DFT results

A (110)-oriented surface of Mo5Ru3Al2 (P4/mmm) was studied in DFT-r2SCAN, where its work function equals 4.68 eV.

A (0001)-oriented surface of Hf3AlB8 (P6/mmm) was studied in DFT-r2SCAN, where its work function equals 4.68 eV.

The (101) surface of YZrRu (Pnma) was studied in DFT-PBEsol, where its work function equals 3.41 eV.

Within DFT-r2SCAN, a (101)-oriented surface of YbW4C4 (I4/m) is found to have a work function of 3.76 eV.